First-principles data

In4Te2SeS in Pm, sheet, 1 layer / r²SCAN+SOC / hole mass (harmonic mean over directions): 0.315 m_e
Ga4SbP3 in P-43m / LDA / hole mass (harmonic mean over directions): 0.131 m_e / highest zone-centre vibration of the computed cell: 343.5 cm⁻¹
ZnBe3S2Se2 in R3m / WC / hole mass (harmonic mean over directions): 0.432 m_e
Mg4ZnO5 in C2/m / GGA-PBEsol / hole mass (harmonic mean over directions): 1.206 m_e
SnPS3 in R-3, two-dimensional (2D) nanosheet, 1 layer / GLLB-SC / hole mass (harmonic mean over directions): 0.533 m_e
Al3PN2 in Cmc21 / PBE+D3(BJ) (remark: doubtful) / hole mass (harmonic mean over directions): 1.676 m_e
ZrHf3S5Se3 in Pm, two-dimensional (2D) nanosheet, 1 layer / r²SCAN+D3(BJ) / hole mass (harmonic mean over directions): 0.225 m_e
LiNaSi4N6 in Cm / GGA-PBE / hole mass (harmonic mean over directions): 2.420 m_e / energy of mixing from NaSi2N3 and LiSi2N3 in the Cmc21 structure: 12.21 meV/atom
beta-quartz GeO2 in P6222 / r²SCAN (remark: doubtful) / hole mass (harmonic mean over directions): 3.521 m_e
Al2GaInSc2N6 in C2 / GGA-PBE / hole mass (harmonic mean over directions): 0.539 m_e / energy of mixing from ScInAlN3 and ScGaAlN3 in the Imm2 structure: 8.064 meV/atom
HfTiSr2O6 in I4/m / r²SCAN (remark: doubtful) / hole mass (harmonic mean over directions): 1.874 m_e
In4Se3S in Pmn21 / PBE+D3(BJ) / hole mass (harmonic mean over directions): 0.160 m_e
In4CdZnO8 in F-43m / GGA-PBE (remark: doubtful) / hole mass (harmonic mean over directions): 2.964 m_e
Hg2Zn3S5 in R3m / GGA-PBEsol / hole mass (harmonic mean over directions): 0.216 m_e
1T-HfSe2, two-dimensional (2D) nanosheet, 2 layers / rev-vdW-DF2 / hole mass (harmonic mean over directions): 0.176 m_e
Hf2CuLiSe5 in Cmcm / revPBE (remark: doubtful) / hole mass (harmonic mean over directions): 0.417 m_e